Computed values

compound	system	theory	remark	average distance from iridium to the nitrogen donor in the ligand's ring [Å]	Ir–O(H) bond length (avg.) [Å]	d_avg(Ir–OH₂) [Å]	number of hydrogen bonds donated to outer-sphere water molecules	no. of H-bonds accepted from outer H₂O
aqueous [Ir(CH3N5)(OH)(H2O)4]²⁺	octahedral, singlet, ligand bound by 1 ring N, protonated at ring N; ligand, in any protonation state: 5-aminotetrazolate	B3LYP-D4/C-PCM with 12 explicit outer waters	a structure keeps a stray imaginary mode	2.020	2.046	2.084	9	5